First-principles data

rhombohedral (R3m) InGaZnO4 in which 4% of the Ga is replaced by Nb ([Nb] = 4.9×10²⁰ cm⁻³) (Ga and Zn in separate layers, periodic neutral dopants, undoped r2SCAN lattice, site symmetry m) was studied in DFT-r2SCAN (remark: not checked against measurements), where its mean nearest-neighbor distance of Nb equals 1.924 Å, its shortest nearest-neighbor distance of Nb equals 1.887 Å, its longest nearest-neighbor distance of Nb equals 1.989 Å, its displacement of Nb from the lattice site equals 0.00 Å, its mean nearest-neighbor distance of the replaced atom in the undoped host equals 1.932 Å and its mean linear lattice strain if the cell were freed equals 0.277 %.